{"compound": "KLiTe", "space_group": "P4/nmm", "system": "neutral tellurium-site vacancy, under -1% of biaxial strain in the (001) plane, 24-atom cell", "method": "PBE", "average outward relaxation of the first-neighbor shell around the defect [Å]": -0.009, "largest host-atom relaxation distance [Å]": 0.033}
{"compound": "NiCrO4", "space_group": "C2/m", "method": "PBE+D3(BJ)", "magnetization M [Bohr magnetons per atom]": 0.33}
{"compound": "Cu2InGaO4", "space_group": "P-3m1", "system": "(11-20) surface, 4.7 Å film", "method": "PBEsol", "surface formation energy [J/m2]": 0.95}
{"compound": "Ti2CuAl", "space_group": "Pmmm", "system": "(110) surface, 9.2 Å film", "method": "PBEsol", "surface formation energy [J/m2]": 1.91}